compound; space group; functional; ε_s
ordered KCaAs0.5P0.5; P-4m2; GGA-PBEsol; 10.6